{"compound": "non-crystalline B0.705N0.295:H (22 at.% H, density 2.413 g/cm³)", "method": "r2SCAN with HSE06's shift", "remark": "a learned potential made the glass; this method failed a lab check: refractive index", "refractive index (633 nm)": 2.658}
{"compound": "non-crystalline SiLaAlON (24.4 at.% Si, 9.2 at.% La, 6.4 at.% Al, 35.4 at.% O and 24.6 at.% N)", "method": "r2SCAN with HSE06's shift", "remark": "a learned potential made the glass", "refractive index (633 nm)": 1.900}
{"compound": "amorphous Zn43In33Ga24 oxide", "method": "r2SCAN with HSE06's shift", "remark": "a learned potential made the glass", "refractive index (633 nm)": 2.069}
{"compound": "non-crystalline indium gallium zinc zirconium oxide (In0.46Ga0.28Zn0.2Zr0.06O1.43)", "method": "r2SCAN with HSE06's shift", "remark": "a learned potential made the glass", "refractive index (633 nm)": 2.054}
{"compound": "non-crystalline tin gallium indium zinc oxide (Sn0.61Ga0.19In0.12Zn0.08O1.765)", "method": "r2SCAN with HSE06's shift", "remark": "a learned potential made the glass", "refractive index (633 nm)": 2.068}
{"compound": "non-crystalline ITZO (In:Sn:Zn = 45:32:23)", "method": "r2SCAN with HSE06's shift", "remark": "a learned potential made the glass", "refractive index (633 nm)": 2.128}
{"compound": "amorphous In85Ge8Zn7 oxide", "method": "r2SCAN with HSE06's shift", "remark": "a learned potential made the glass", "refractive index (633 nm)": 2.118}
{"compound": "amorphous Sn74Zn26 oxide", "method": "r2SCAN with HSE06's shift", "remark": "a learned potential made the glass", "refractive index (633 nm)": 2.087}
{"compound": "amorphous In80Ga20 oxide", "method": "r2SCAN with HSE06's shift", "remark": "a learned potential made the glass", "refractive index (633 nm)": 2.103}
{"compound": "non-crystalline SiLaAlON (24.4 at.% Si, 11.2 at.% La, 1.9 at.% Al, 50.6 at.% O and 11.9 at.% N)", "method": "r2SCAN with HSE06's shift", "remark": "a learned potential made the glass", "refractive index (633 nm)": 1.795}
{"compound": "non-crystalline Zn-Sn-Ga-O (cation ratio Zn:Sn:Ga = 78:14:8)", "method": "r2SCAN with HSE06's shift", "remark": "a learned potential made the glass", "refractive index (633 nm)": 2.076}
{"compound": "non-crystalline Si0.761N0.239:H (8 at.% H, density 2.144 g/cm³)", "method": "r2SCAN with HSE06's shift", "remark": "a learned potential made the glass; this method failed a lab check: refractive index", "refractive index (633 nm)": 3.386}
{"compound": "amorphous In79Zn11Zr10 oxide", "method": "r2SCAN with HSE06's shift", "remark": "a learned potential made the glass", "refractive index (633 nm)": 2.121}
{"compound": "non-crystalline Si:H (35 at.% H, density 2.146 g/cm³)", "method": "r2SCAN with HSE06's shift", "remark": "a learned potential made the glass; this method failed a lab check: refractive index", "refractive index (633 nm)": 3.615}
{"compound": "amorphous Sn55In19Ge18Al8 oxide", "method": "r2SCAN with HSE06's shift", "remark": "a learned potential made the glass", "refractive index (633 nm)": 2.003}
{"compound": "non-crystalline ITZO (Zn:Sn:In = 60:23:17)", "method": "r2SCAN with HSE06's shift", "remark": "a learned potential made the glass", "refractive index (633 nm)": 2.102}